Computed values

| Formula | Symmetry | Theory | Remark | Formation energy referenced to the Pm phases of Cd5HgS6 and Zn5HgS6 [meV atom⁻¹] |
|---|---|---|---|---|
| Zn3Cd2HgS6 | Pm | WC | doubtful: it includes the strain energy of another functional's geometry | 6.619 |